DFT results

According to r²SCAN-D4//ωB97X-D3(BJ), the product complex of the gas-phase ligand exchange VOCl3 + Al(N(CH3)2)3 → VO(N(CH3)2)Cl2 + Al(N(CH3)2)2Cl (2S+1 = 1) (remark: not checked against measurements) has an enthalpy at 298 K with respect to the infinitely separated reactants of -214.0 kJ mol⁻¹. At the r²SCAN-D4//ωB97X-D3(BJ) level, an intermediate in the gas-phase ligand-exchange reaction HfCl₄ + BBr₃ → HfBrCl₃ + BBr₂Cl (spin singlet, original and newly formed bonds coexisting) (remark: not checked against measurements) shows an enthalpy at 298 K with respect to the infinitely separated reactants of -10.1 kJ mol⁻¹.